DFT results

Zn11SiSb9As (P1) | DFT (r2SCAN) | bulk modulus B 59 GPa
GaIn4Ru20Sc15 (I4/m, no. 87) | DFT (r2SCAN) | shear modulus 67 GPa | Young's modulus 176 GPa
VW6O12 (R-3) | r2SCANh | ΔEf -2.0 eV per atom
SnKSb (P6_3mc, no. 186), temperature: 600, carriers: electrons, doping: 19 | DFT (r2SCAN) | AMSET electron mobility along the second-best axis at 600 K 123 cm²/(V s) | Fröhlich scattering fraction for electrons in the impurity-free crystal at 600 K 83 % | inverse electron lifetime due to polar phonons in the impurity-free crystal at 600 K 52.3 per ps | AMSET-calculated mobility at 600 K for an electron concentration of 10¹⁹ cm⁻³ 79 cm²/(V s) | electrical conductivity σ calculated with AMSET for 10¹⁹ cm⁻³ electron doping at 600 K 127 S/cm | maximum n-type power factor along the best axis at 600 K (AMSET) 53.9 μW/(cm K²)
PtSnO3 (R-3), (0001) surface | r2SCAN+rVV10 | γ_surf 0.2 J/m2
Ca3Mg6SnGeSi3 (P4mm) | DFT (r2SCAN) | shear modulus 37 GPa | Young's modulus 90 GPa
MgSeS (R3m) | HSE06+D3 | net spin moment 0.0 Bohr magnetons per atom
VMg3O2N2 (R-3m, no. 166) | DFT (r2SCAN) | cell volume per atom 9 Å3/atom